DFT results

compound & space group & theory & result \\
\hline
cadmium gallium chloride (CdGaCl₃) & Pnma & r2SCAN+rVV10 & formation energy relative to the convex hull 66 meV/atom; cohesive energy per atom 2.83 eV atom⁻¹; density 3.85 g/cm³ \\
yttrium scandium silicide (Y₃ScSi₂) & Immm & DFT-r2SCAN & magnetization M 0.25 μB/atom \\
K₂CoP₄O₁₂ & Cc & r2SCAN+U & spontaneous magnetization 0.13 T \\
lead plutonium oxide (Pb₃PuO₆) & R-3 & r2SCAN+U & average QTAIM atomic volume of Pb 23.2 Å³; average QTAIM atomic volume of Pu 14.0 Å³; average QTAIM atomic volume of O 14.8 Å³ \\
RbK2AlSb2 & Ibam & r2SCAN+rVV10 & antimony electric field gradient (Vzz) -16.1 ×10²¹ V/m²; (Vxx − Vyy)/Vzz at the Sb site 0.38; Sb quadrupolar coupling constant CQ (absolute value) 212 MHz; highest Sb NQR frequency 61.8 MHz \\
aluminum tin oxide (Al₂SnO₅) & Cmcm & DFT-r2SCAN & conduction-band density-of-states effective mass 0.41 m₀; effective density of states in the conduction band at room temperature 6.6e+18 per cm³; gap to the next-higher conduction band 1.37 eV; hole eff. mass 2.7 m₀; density of states effective mass of holes 9.8 m₀; valence-band effective DOS at room temperature 7.7e+20 per cm³ \\
Sr3GaSb3 & P21/c & r2SCAN+rVV10 shifted to the HSE06 gap & b-axis refractive index at 589 nm 4.00; refractive index at 589 nm in a direction 8° from the a axis 4.04; refractive index n for 589 nm light polarised almost normal to the a–b plane 4.16 \\
C₃₀H₄₀Br₂O₂S₂ & P-1 & DFT-HSE06 & calculated smallest valence-to-conduction band separation at the same k-point 3.98 eV; calculated Eg (with SOC) 3.98 eV \\